Compound  Symmetry  Method  Result
TiMn2Al5  I4/mmm  r²SCAN  plasma frequency 2.87 eV; rms Fermi velocity 4.07 ×10⁵ m/s; resistivity times mean free path 26.3 ×10⁻¹⁶ Ω m²; lowest plasma frequency 1.88 eV; highest plasma frequency 3.25 eV; resistivity times mean free path along best axis 21.2 ×10⁻¹⁶ Ω m²
AcPdSi3  I4mm  r²SCAN  plasma frequency 4.96 eV; rms Fermi velocity 8.89 ×10⁵ m/s; resistivity times mean free path 18.5 ×10⁻¹⁶ Ω m²; lowest plasma frequency 2.67 eV; highest plasma frequency 5.78 eV; resistivity times mean free path along best axis 14.1 ×10⁻¹⁶ Ω m²
NdCo9Si4  I4/mcm  r²SCAN  plasma frequency 2.29 eV; rms Fermi velocity 2.66 ×10⁵ m/s; resistivity times mean free path 29.0 ×10⁻¹⁶ Ω m²; lowest plasma frequency 2.24 eV; highest plasma frequency 2.39 eV; resistivity times mean free path along best axis 26.9 ×10⁻¹⁶ Ω m²
Ti2Zn2Al  Cmmm  r²SCAN  plasma frequency 3.26 eV; rms Fermi velocity 3.70 ×10⁵ m/s; resistivity times mean free path 18.7 ×10⁻¹⁶ Ω m²; lowest plasma frequency 2.49 eV; highest plasma frequency 4.34 eV; resistivity times mean free path along best axis 11.4 ×10⁻¹⁶ Ω m²
Dy5Au2Sb  I4/mcm  r²SCAN  plasma frequency 2.27 eV; rms Fermi velocity 2.57 ×10⁵ m/s; resistivity times mean free path 26.4 ×10⁻¹⁶ Ω m²; lowest plasma frequency 2.09 eV; highest plasma frequency 2.59 eV; resistivity times mean free path along best axis 21.7 ×10⁻¹⁶ Ω m²
MgAg2Ga2  R-3m  r²SCAN  plasma frequency 7.60 eV; rms Fermi velocity 12.1 ×10⁵ m/s; resistivity times mean free path 10.5 ×10⁻¹⁶ Ω m²; lowest plasma frequency 7.10 eV; highest plasma frequency 8.51 eV; resistivity times mean free path along best axis 8.62 ×10⁻¹⁶ Ω m²
Pt3Al  Pm-3m  r²SCAN  plasma frequency 4.77 eV; rms Fermi velocity 4.32 ×10⁵ m/s; resistivity times mean free path 9.85 ×10⁻¹⁶ Ω m²
YScGaGe  Amm2  r²SCAN  plasma frequency 2.56 eV; rms Fermi velocity 3.68 ×10⁵ m/s; resistivity times mean free path 29.9 ×10⁻¹⁶ Ω m²; lowest plasma frequency 1.16 eV; highest plasma frequency 4.01 eV; resistivity times mean free path along best axis 12.7 ×10⁻¹⁶ Ω m²
Ba3Pt2Zn2  Immm  r²SCAN  plasma frequency 3.05 eV; rms Fermi velocity 4.06 ×10⁵ m/s; resistivity times mean free path 23.7 ×10⁻¹⁶ Ω m²; lowest plasma frequency 2.48 eV; highest plasma frequency 3.46 eV; resistivity times mean free path along best axis 20.6 ×10⁻¹⁶ Ω m²
CaPtCuGa2  I-4m2  r²SCAN  plasma frequency 6.08 eV; rms Fermi velocity 7.45 ×10⁵ m/s; resistivity times mean free path 10.5 ×10⁻¹⁶ Ω m²; lowest plasma frequency 5.41 eV; highest plasma frequency 6.39 eV; resistivity times mean free path along best axis 9.39 ×10⁻¹⁶ Ω m²
TiRh3Ga2  Cmmm  r²SCAN  plasma frequency 4.00 eV; rms Fermi velocity 4.48 ×10⁵ m/s; resistivity times mean free path 14.5 ×10⁻¹⁶ Ω m²; lowest plasma frequency 2.43 eV; highest plasma frequency 5.85 eV; resistivity times mean free path along best axis 6.91 ×10⁻¹⁶ Ω m²
Nb3VMn2  P4/mmm  r²SCAN  plasma frequency 5.34 eV; rms Fermi velocity 5.42 ×10⁵ m/s; resistivity times mean free path 9.90 ×10⁻¹⁶ Ω m²; lowest plasma frequency 4.38 eV; highest plasma frequency 5.76 eV; resistivity times mean free path along best axis 8.59 ×10⁻¹⁶ Ω m²